First-principles data

* exchange reaction WCl6(g) + AlH(CH3)2(g) → WHCl5(g) + Al(CH3)2Cl(g): r2SCAN-D4//ωB97X-D3(BJ) (remark: not checked against measurements) ΔrH(298 K) -73.1 kJ mol⁻¹
* CCHCHCO(a) → CCCHCO(a) + H(a) on the Mo(110) facet: optB88-vdW//rev-vdW-DF2 (remark: the same calculation in rev-vdW-DF2 missed its lab check) activation energy (Ea) relative to the adsorbed reactant state 1.18 eV
* Ta (space group Im-3m), La substitutional (LaTa): r2SCAN + defect scattering theory Δρ0/c in the dilute limit 4.24 μΩ cm per at.%
* HBr-dosed m-HfO2(-111), initially clean, at an uptake of 3.1 HBr nm⁻², reaction HBr(g) → HBr(surface, split or whole), surface unit cell of 1.31 nm²: HSE06//r2SCAN+rVV10 (remark: not checked against measurements; a rebuilt layer, which a real surface needn't reach) average reaction energy from zero to this coverage -1.71 eV, avg. reaction energy, initial coverage 1.5 nm⁻², final coverage as stated -1.53 eV